DFT results

triclinic Li₃NaSiO₄ (P1) by DFT-r2SCAN => magnetization M 0.0 μ_B/atom
monoclinic ordered Rb₀.₅Na₀.₅BaF₃ (P2₁/c) by DFT-r2SCAN => enthalpy of formation -3.6 eV/atom